We ran r²SCAN on PtGaO4 [I41md] and found that its spontaneous magnetization is 0.19 T and its DOS spin polarization at EF is -89 %.
We ran r²SCAN on Sc6FeAg2 [Amm2] and found that its spontaneous magnetization is 0.088 T and its DOS spin polarization at EF is 2 %.
When C13H11CoNO6 [P-1] is calculated with r2SCAN+rVV10, the spontaneous magnetization is 0.12 T.
We ran r²SCAN on YbCuW2O8 [P2/c] and found that its spontaneous magnetization is 0.080 T and its DOS spin polarization at EF is -100 %.
We ran r²SCAN on Ti3Mo2Co [P4/mmm] and found that its spontaneous magnetization is 0.028 T and its DOS spin polarization at EF is 2 %.
We ran r²SCAN on ScMnRh2 [P4/mmm] and found that its spontaneous magnetization is 0.88 T and its DOS spin polarization at EF is 4 %.
We ran r2SCAN+U on EuNiAmSbO6 [F-43m] and found that its spontaneous magnetization is 1.04 T and its DOS spin polarization at EF is 100 %.
When Co8FeS8 [Fm-3m] is calculated with r²SCAN, the spontaneous magnetization is 0.049 T and the DOS spin polarization at EF is -30 %.